DFT results

Within r2SCAN+rVV10, α-quartz SiO2(10-10) with 7.6 vicinal silanols per nm², after adsorbing 3.1 HF per nm² (1.31 nm² cell) (remark: from a provisional projection) is found to have a ⟨ICOHP⟩ of intact Si–O back bonds, before modification, surface Si sites taking up 1 added F of -9.04 eV and a back-bond strength as mean ICOHP after modification, intact Si–O bonds of surface Si bonded to 1 added F of -9.24 eV.

Within r2SCAN+rVV10, hydroxylated bixbyite Y₂O₃(111) (3.1 bridging OH/nm²) after adsorption of 2.1 HCl/nm² (1.94 nm² cell) (remark: a rebuilt layer, which a real surface needn't reach; from a provisional projection) is found to have a ⟨ICOHP⟩ of intact Y–O back bonds, before modification, surface Y sites taking up 1 added Cl of -3.38 eV and a back-bond strength as mean ICOHP after modification, intact Y–O bonds of surface Y bonded to 1 added Cl of -3.30 eV.